Within r²SCAN, Ge on Al's site next to interstitial N in wurtzite AlN (P63mc) (charge -2, atom: Al with 5 N at 1.85 to 2.03 Å, 2.0 Å from the defect) is found to have a ground-state Bader charge of Al of 2.43 e and a Bader charge difference Δq of Al (defective minus pristine crystal) of 0.02 e.

Within r2SCAN on r2SCAN+rVV10 geometries, a surface Al atom (bonded to F and 4 O, and to O of the adsorbate; 1.7 Å below the adsorbate-free surface's top heavy atom) beside intact adsorbed iPrOH on amorphous Al2O3 with 7.2 F per nm² (coverage 0.90 per nm²) (remark: one small patch, and a learned potential made the glass; the surface is metastable, as it has a lower form) is found to have a ground-state Bader charge of Al of 2.53 e and a Bader charge on Al in the core-hole state, including the charge of the hole of 2.99 e.